DFT results

According to DFT-LDA, stannite-type CdCu2SiTe4 (-4.5% biaxial strain in the (100) plane) has a strain energy of 23.65 meV/atom and an average of the two in-plane principal stresses (tension taken as positive) of -3.172 GPa. According to r²SCAN, BiCuBaS3 in P21/m, #11 (+0.75% uniaxial strain along [010]) has a strain energy of 0.328 meV/atom and a uniaxial tensile stress (negative in compression) of 0.618 GPa. According to evGW@r2SCAN, ZnCd5SSe5 in P3m1, #156 (-3% biaxial strain in the (0001) plane) has a theoretical band gap of 1.63 eV. According to rMS-RPBEl, Zn6Ni5Mn in Immm, #71 (remark: doubtful: it includes the strain energy of another functional's geometry) has a formation enthalpy of -0.21 eV/atom. At the SCAN level, Al2MgSe2Te2 in C2, #5 (remark: doubtful) shows a harmonic mean of the directional hole effective masses of 0.891 m_e. According to HSE, Os4IrCoSi2 in P-4m2 (on the lattice of Mo4IrCoSi2) has a theoretical band gap of 0.00 eV. At the GGA-PBEsol level, Al3AuIn3Ge2 in P-62m, #189 (-1.2% biaxial strain in the (10-10) plane) (remark: doubtful) shows a mean density of states in a window of roughly ±0.2 eV centred on EF of 0.348 states/eV per atom. According to rVV10, C3H5NTe2 in P-1, #2 (at 2 GPa) has a volume of 13.2 A^3/atom. At the PET-OMat-S (machine-learned potential) level, Be12Ta in I4/mmm shows a formation enthalpy of -0.17 eV/atom. According to SevenNet-0 (machine-learned potential), Sn6AgCo in R-3, #148 has a volume of 25.0 A^3/atom. At the r²SCAN level, ThCuPO in P4/nmm (-1% biaxial strain in the (110) plane) shows a mean density of states in a window of roughly ±0.2 eV centred on EF of 0.035 states/eV per atom, a strain energy of 2.599 meV/atom and an average of the two in-plane principal stresses (tension taken as positive) of -2.521 GPa. At the r²SCAN level, Pt6Pd2Si in Immm, #71 (-1.5% uniaxial strain along [010]) shows a mean density of states in a window of roughly ±0.2 eV centred on EF of 0.975 states/eV per atom, a strain energy of 2.482 meV/atom and a uniaxial tensile stress (negative in compression) of -3.786 GPa.